With LDA, we obtain for yttrium-doped wurtzite Al$_{0.75}$Sc$_{0.25}$N (8.33% of cation sites) ((0001) film, in-plane biaxial strain +2%, a single quasi-random Al$_{32}$Sc$_{12}$Y$_4$N$_{48}$ configuration) (remark: the same calculation in r2SCAN+rVV10 missed its lab check) an optical permittivity perpendicular to c of 5.48 and an optical permittivity along c of 5.77.
Calculations on the etch step (*Ge)(*Si)SiF2 + HF(g) → (*Si)SiF3 + *GeH (HF breaking the Si-Ge back bond; once the site has reacted with 1 HF) on Si$_{0.5}$Ge$_{0.5}$(100)(2×1) with one H per dimer atom (Si site, starting bond distances to F/F/Si/Ge = 1.60/1.60/2.35/2.38 Å, 1.22 nm² cell) with transition-state theory on RPBE//r²SCAN+rVV10 (remark: r2SCAN+rVV10 missed its lab check on barriers; one random arrangement of the alloy) yield a log10 of the rate of crossing the barrier in s⁻¹ (from the gas at 1 Torr, per free site, 25 °C) of -21.3, a log10 of the rate of crossing the barrier in s⁻¹ (from the gas at 1 Torr, per free site, 250 °C) of -10.9 and a log10 of the rate of crossing the barrier in s⁻¹ (from the gas at 1 Torr, per free site, 600 °C) of -5.3.
With r2SCAN, we obtain for a Zn atom (bonded to 4 O; 2.12 Å from the defect) at an O vacancy (charge +2; the missing O was bonded to 1 Ga and 2 Zn; nearest metals Ga at 2.0 Å, Zn at 2.1 Å, Zn at 2.7 Å, Ga at 3.1 Å and Ga at 3.1 Å) in amorphous InGaZnO$_4$ generated with a cooling rate of 3 K/ps (remark: such values missed their lab check; a learned potential made the glass; the structure isn't a minimum in HSE06; includes a lasting rearrangement of the glass; the sign means little, as η is near 1) a quadrupole coupling C_Q of ⁶⁷Zn of 14.5 MHz and a field-gradient asymmetry η of 0.98.
Calculations on an O atom (in O2S; bonded to S) of reacted SO2 (inserted into a surface Si-Si bond) on Si(100)-(2×1), with one H on each dimer atom (coverage 0.85 per nm²) with HSE06 ΔSCF on r²SCAN+rVV10 geometries (remark: not checked against measurements; other products may be lower) yield a core-level O 1s binding-energy shift (relative to O bonded to S in gaseous SO2) of -4.72 eV.
With B2GP-PLYP-D3(BJ)//ωB97X-D3(BJ), we obtain for the gas-phase ion-pair formation e⁻ + GeCl2(NMe2)2 → GeCl2(NMe2)⁻ + NMe2⁺ + e⁻ (remark: not checked against measurements; a ground state's spin is unsure; the ion is taken intact, though it has a lower isomer) a thermochemical threshold energy at 0 K of 8.88 eV.
With LDA, we obtain for sphalerite-structure Al$_{0.67}$Sc$_{0.33}$N:La (12.5 at.% of cations) (zero pressure, one Al$_{26}$Sc$_{16}$La$_6$N$_{48}$ SQS) (remark: not checked against measurements) an energy relative to the wurtzite phase of 120.4 meV per formula unit.
Calculations on the Σ9 (114)[1$\bar{1}$0] STGB in fcc Cu with r2SCAN (remark: not checked against measurements; a lower structure may exist; may depend on the cell's size) yield a work of separation of 3.12 J/m².
Calculations on the reaction CH3CH2CHC* → CH3CHCHC* + H* on Ir(111) with rev-vdW-DF2 (remark: not checked against measurements) yield a reaction energy (each species adsorbed separately) of 0.01 eV.
Calculations on pseudomorphic Cu/Ru(0001) with rev-vdW-DF2 (remark: the same calculation in r2SCAN+rVV10 missed its lab check on wetting) yield an energy per atom to add monolayer 1 from the unstrained bulk metal (negative if it wets) of -0.26 eV, an energy per atom to add monolayer 2 from the unstrained bulk metal of 0.02 eV, an energy per atom to add monolayer 3 from the unstrained bulk metal of 0.06 eV, a change in surface energy from the first monolayer, against the bulk metal of -0.65 J/m², a binding energy per atom of the first monolayer against free atoms (positive if bound) of 3.86 eV and an energy per atom to bury the first monolayer under the substrate's top layer of 0.97 eV.
With RPBE on rescaled r²SCAN geometries, we obtain for a free-standing 0.58 nm diameter [2-1-10] nanowire of MoP in P-6m2 (6 atoms per repeat, as Mo3P3, 300 K, current along the wire) (remark: not checked against measurements; functionals differ widely on its moments; its moments gain little, and may vanish with more k-points) a ballistic conductance of 3.91 G₀, a ballistic conductance per cross-sectional area of 1.12 ×10¹⁵ S/m², a ratio to the bulk's ballistic conductance per area of 1.85 and a ratio to the bulk's conductivity (at the same constant relaxation time) of 1.45.
Calculations on N on O's site next to a vacancy of O in wurtzite ZnO in P63mc (charge +2, spin 1/2, about Cs symmetry, nucleus: O with 4 Zn at 1.89 to 2.00 Å, 3.2 Å from the atom with the most spin, mean of 2 alike) with HSE06 yield an isotropic ¹⁷O hyperfine coupling a of -1.16 MHz, an axial ¹⁷O hyperfine coupling b (A∥ = a + 2b) of -1.62 MHz, a quadrupole coupling eQVzz/h of ¹⁷O of -1.12 MHz, a field-gradient asymmetry η of 0.44, a net spin on the atom (in its Voronoi cell) of 0.007 electrons and a net p spin on the atom (in its PAW sphere) of 0.006 electrons.
With rev-vdW-DF2, we obtain for Cl atom transfer from adsorbed SiCl$_3$ to the Si-terminated C54-TiSi$_2$(111) surface, leaving SiCl$_2$* (remark: not checked against measurements) a reaction energy (each species adsorbed separately) of 0.08 eV.
Calculations on gaseous [BiBr3]2 with PBE0-D3(BJ) yield a dipole moment of 2.33 D, a HOMO energy of -8.19 eV, a calculated HOMO-LUMO gap of 5.22 eV, a zero-point energy of 11.6 kJ/mol, a standard entropy at 298 K of 584 J/(mol K) and a harmonic wavenumber of the strongest infrared band of 215 cm-1.
With r²SCAN+rVV10, we obtain for the reaction Ru(dmbd)(CO)3 → Ru(dmbd)(CO)2* + CO* (dissociative adsorption; dmbd = 2,3-dimethylbutadiene) on clean Mo(110) (in-plane supercell area 1.12 nm²) a zero-point correction to the activation barrier (from the adsorbed state) of -0.01 eV, a zero-point correction to the transition-state energy (relative to the separated reactants) of -0.05 eV, a zero-point correction to the adsorption energy before reaction of -0.04 eV and a zero-point correction to the reaction energy (from the separated reactants to the product) of -0.05 eV.
With rev-vdW-DF2 on r²SCAN+rVV10 geometries, we obtain for one HCl molecule in amorphous SiOCN with 11% H (modelled as Si40O40N18C10H14) (at one cell's bottleneck, in a ring of 10 Si, 3 C, 2 N and 5 O atoms, centred 2.26 Å from the nearest atom of the undisturbed glass, closest contact H to O 1.34 Å) (remark: not checked against measurements; the glass is a bond-switching model; for the intact gas, which may also react with the glass) a barrier to permeation (highest point of the easiest path through the glass, relative to the free gas) of 1.30 eV and a barrier to diffusion (highest point of the easiest path through the glass, relative to the lowest site) of 1.84 eV.
Calculations on the reaction Si-CH3 + HF → Si-F + CH4 of one molecule with one Si-CH3 bond in organosilicate glass (SiCOH) with one methyl group to three Si (modelled as Si30C10O55H30) (at one 1.83 Å bond picked as typical, with the attacked Si bonded to 3 O and 1 C, and the leaving C to 3 H and 1 Si at angles of 110°, 110° and 112° to the bond) with r²SCAN+rVV10 (remark: this method missed its lab check on reaction energies; the glass is a bond-switching model) yield a free energy of reaction (each gas at 1 bar, with the by-product removed to the gas, 25 °C) of -1.47 eV, a free energy of reaction (each gas at 1 bar, with the by-product removed to the gas, 400 °C) of -1.42 eV and a free energy of reaction (each gas at 1 bar, with the by-product removed to the gas, 900 °C) of -1.32 eV.